Crystal & Space group & System & Theory & Remark & O 1s core-level shift relative to the same site in the perfect crystal [eV] & O 1s core-level binding energy shift relative to the average over O sites in the perfect crystal [eV] & O 1s initial-state CLS vs. the equivalent site in defect-free bulk [eV] & Core-hole screening component of the oxygen 1s XPS chemical shift vs. the same crystallographic site in the defect-free crystal [eV] \\
\hline
monoclinic HfO2 & P21/c & La on Hf's site next to S on O's site, charge +1, on the O site with 3 Hf at 2.04 to 2.14 Å, atom: O with 2 Hf at 1.98 to 2.12 Å and 1 La at 2.24 Å, 2.2 Å from the defect & r²SCAN ΔSCF & such values missed their lab check & -0.21 & -0.46 & -0.16 & -0.05 \\